Simulation summary

NiTi2V2N3 (space group P3) by r2SCAN -> density 6.20 g/cm³, energy above competing phases 74 meV/atom, cohesive energy 6.04 eV/atom, states at Fermi level 0.56 per eV per atom
aragonite CaCO3 (space group Pnma) by r2SCAN -> density 2.97 g/cm³, energy above competing phases -223 meV/atom, cohesive energy 6.08 eV/atom; vs measured: density = 2.94 g/cm³ (aragonite, specific gravity); CaCO3 (R-3c): cohesive energy = 2850 kJ/mol (standard enthalpy of atomisation)
CsRb3Cr3VCl12 (space group R-3) by r2SCAN+rVV10 -> density 3.45 g/cm³, cohesive energy 3.65 eV/atom
NaLa2Os3O11 (space group Pn-3) by r2SCAN -> density 8.16 g/cm³, energy above competing phases 56 meV/atom, cohesive energy 5.79 eV/atom
Cu2NiIn (space group Fm-3m) by r2SCAN -> density 9.34 g/cm³, energy above competing phases 142 meV/atom, cohesive energy 3.68 eV/atom, states at Fermi level 0.42 per eV per atom
In2N (space group I-42d) by r2SCAN -> density 7.08 g/cm³, energy above competing phases 266 meV/atom, cohesive energy 3.00 eV/atom, states at Fermi level 0.29 per eV per atom
KPbP (space group R3m), without spin polarization by r2SCAN+rVV10 -> density 4.99 g/cm³, cohesive energy 2.91 eV/atom
LaVO3 (space group Pnma) by r2SCAN+U -> density 6.50 g/cm³
Ni2GeS4 (space group Pnma) by r2SCAN+rVV10 -> density 4.38 g/cm³, cohesive energy 4.22 eV/atom
Ag11Mg11Fe3AlO3F39 (space group P3) by r2SCAN -> density 5.09 g/cm³, energy above competing phases 32 meV/atom, cohesive energy 4.35 eV/atom
Ge3Sb4 (space group P2/m), without spin polarization by r2SCAN+rVV10 -> density 5.84 g/cm³, cohesive energy 3.29 eV/atom, states at Fermi level 0.077 per eV per atom
paramontroseite VO2 by r2SCAN+U -> density 4.30 g/cm³, states at Fermi level 0.073 per eV per atom; vs measured: density = 4 g/cm³ (paramontroseite, orthorhombic)
Zn2AlO2(AsO4) (space group P2/c) by r2SCAN+rVV10 -> density 5.29 g/cm³, energy above competing phases 29 meV/atom, cohesive energy 4.75 eV/atom
In2Ge2Te5 (space group Pm) by r2SCAN+rVV10 -> density 5.14 g/cm³, energy above competing phases 97 meV/atom, cohesive energy 3.06 eV/atom, states at Fermi level 0.10 per eV per atom
Au7Sn2C (space group Cmce) by r2SCAN -> density 13.98 g/cm³, energy above competing phases 88 meV/atom, cohesive energy 3.77 eV/atom, states at Fermi level 0.27 per eV per atom
GaSn3As5 (space group P-4) by r2SCAN+rVV10 -> density 5.60 g/cm³, energy above competing phases 21 meV/atom, cohesive energy 3.33 eV/atom